When hexagonal Ni$_{3}$Sn ([11$\bar{2}$0] axis strained by +3%, remaining dimensions unchanged) is calculated with GGA-PBEsol, the mean density of states in a window of roughly ±0.2 eV centred on E$_{F}$ is 0.642 states/eV per atom, the strain energy per atom is 9.184 meV atom⁻¹ and the longitudinal stress in uniaxial tension (+) or compression (−) is 7.682 GPa.
We ran WC on MnSnGe [No. 107] and found that its mean density of states in a window of roughly ±0.2 eV centred on E$_{F}$ is 0.504 states/eV per atom, its Fermi-surface average of v$_{F}$ is 4.943 10⁵ m/s, its spin polarization P close to the Fermi level is -3.03 % and its maximum local spin moment is 2.416 Bohr magnetons.
We ran PBEsol+SOC on Ti$_{3}$Cr$_{2}$C$_{2}$N$_{3}$ [No. 107] and found that its mean density of states in a window of roughly ±0.2 eV centred on E$_{F}$ is 0.515 states/eV per atom, its maximum local spin moment is 2.299 Bohr magnetons and its highest atom-resolved orbital moment m$_{L}$ in absolute value is 0.037 Bohr magnetons.
We ran HSE on Ga3AlBSb5 [R3m] (+1% biaxial strain in the (0001) plane) and found that its mean density of states in a window of roughly ±0.2 eV centred on E$_{F}$ is 0.029 states/eV per atom, its strain energy per atom is 2.140 meV atom⁻¹ and its average in-plane stress (σ$_{xx}$ + σ$_{yy}$)/2 (tensile > 0) is 1.255 GPa.
We ran DFT-LDA on Mn3Fe2Pt [P3m1] (remark: not the ground state) and found that its mean density of states in a window of roughly ±0.2 eV centred on E$_{F}$ is 1.818 states/eV per atom, its spin polarization P close to the Fermi level is 8.45 % and its maximum local spin moment is 2.885 Bohr magnetons.
We ran BEEF-vdW on CoRuAl [No. 107] and found that its mean density of states in a window of roughly ±0.2 eV centred on E$_{F}$ is 0.672 states/eV per atom, its Fermi-surface average of v$_{F}$ is 3.273 10⁵ m/s, its spin polarization P close to the Fermi level is 9.02 %, its maximum local spin moment is 1.448 Bohr magnetons, its MAE per atom (> 0 for easy axis) is 0.235 meV atom⁻¹ and its uniaxial magnetocrystalline anisotropy constant K$_{u}$ (positive for easy axis) is 2.923 MJ/m³.
When CdGa2SiO6 [P-6m2] (on the lattice of ZnGa2SiO6) is calculated with GGA-PBEsol, the mean density of states in a window of roughly ±0.2 eV centred on E$_{F}$ is 0.073 states/eV per atom.
We ran GGA-PBEsol on MgMnFe$_{2}$N [No. 123] and found that its mean density of states in a window of roughly ±0.2 eV centred on E$_{F}$ is 0.808 states/eV per atom, its spin polarization P close to the Fermi level is -26.87 %, its maximum local spin moment is 1.433 Bohr magnetons, its MAE per atom (> 0 for easy axis) is -0.022 meV atom⁻¹, its uniaxial magnetocrystalline anisotropy constant K$_{u}$ (positive for easy axis) is -0.327 MJ/m³ and its orbital magnetic moment μ$_{L}$ of the most magnetic species is 0.033 Bohr magnetons.